Calculated properties

## monoclinic RhTeI [C2/m]
hybrid DFT (HSE06) results
calculated lowest direct bandgap: 1.34 eV
calculated E_gap with SO coupling: 0.86 eV

## monoclinic Ra2FeGeO6 [P21]
DFT (r2SCAN) results
calculated lowest direct bandgap: 1.16 eV

## orthorhombic perovskite YbCrO3
r2SCAN+U results
calculated lowest direct bandgap: 0.34 eV

## tetragonal Na4MoFe2As4 [I-42m]
r2SCAN+rVV10 results
calculated lowest direct bandgap: 0.45 eV